BaNi2Sn2O7 [I4/mmm, No. 139], substitutional N on the O site (N_{O}) (6-fold site), 1 out of 14 by GGA-PBEsol (remark: not the ground state; doubtful: the moment doesn't fit the electron count, so bands are partly filled on this k-mesh) -> DOS near EF (about ±0.4 eV) 0.318 states/eV per atom, spin polarization ratio near the Fermi energy 23.41 %, total spin moment ms of the cell 5.601 μ_B, highest spin moment of any atom 1.139 μ_B
Ti2NbMoSe8 [P1, No. 1] by BEEF-vdW -> DOS near EF (about ±0.4 eV) 0.561 states/eV per atom
UNiB4 [I4/mmm, No. 139] by LDA -> DOS near EF (about ±0.4 eV) 0.990 states/eV per atom, spin polarization ratio near the Fermi energy 20.42 %, highest spin moment of any atom 0.658 μ_B
Co7Pt [Fm-3m, No. 225], substitutional Fe on the Co site (Fe_{Co}) (next to 12 Co), 1 out of 28 by r²SCAN -> DOS near EF (about ±0.4 eV) 0.833 states/eV per atom, spin polarization ratio near the Fermi energy -70.69 %, total spin moment ms of the cell 55.64 μ_B, highest spin moment of any atom 3.016 μ_B
HfTaW2Si2 [Fmm2, No. 42], substitutional Ti on the W site (Ti_{W}), with 8.33% titanium by GGA-PBEsol -> DOS near EF (about ±0.4 eV) 0.659 states/eV per atom
CaPd6Bi [P4/mmm], Ti substituting for Ca, 1 in 4 by HSE -> DOS near EF (about ±0.4 eV) 0.256 states/eV per atom
Ni2Au2In [C2/c] by HSE -> DOS near EF (about ±0.4 eV) 0.375 states/eV per atom
Hf2TiMoN2 [Amm2, No. 38] by HSE -> DOS near EF (about ±0.4 eV) 0.348 states/eV per atom